{"compound": "polar orthorhombic (Pca21) Hf0.5Zr0.5O2 with In on 18.8% of the cation sites and compensating vacancies on 4.69% of the O sites", "system": "zero pressure, one Hf13Zr13In6O61 SQS", "method": "r2SCAN meta-GGA", "remark": "not checked against measurements; the polar phase is strongly distorted; a more distorted form of the stress-free polar phase is lower", "direction-averaged optical permittivity": 4.76}
{"compound": "ZrO2 in the tetragonal P42/nmc phase with 18.8% cerium substitution on the cation sublattice", "system": "zero pressure, one Zr26Ce6O64 SQS", "method": "HSE06 hybrid DFT", "remark": "not checked against measurements", "direction-averaged optical permittivity": 4.92}
{"compound": "Sr-doped, O-deficient tetragonal ZrO2 (P42/nmc) with Sr on 3.12% of cation sites and compensating vacancies on 1.56% of O sites", "system": "epitaxially strained to the (111) plane of the polar phase at -1% biaxial strain, in its own lowest-energy orientation, single Zr31SrO63 SQS", "method": "r2SCAN meta-GGA", "remark": "not checked against measurements; the tetragonal cell is distorted, and is tetragonal only on average", "direction-averaged optical permittivity": 4.98}
{"compound": "polar Pca2₁ phase of ZrO2 with 6.25 cat.% Sr and 6.25 cat.% Mo", "system": "zero pressure, one Zr28Sr2Mo2O64 SQS", "method": "r2SCAN meta-GGA", "remark": "not checked against measurements; the polar phase is strongly distorted", "direction-averaged optical permittivity": 5.09}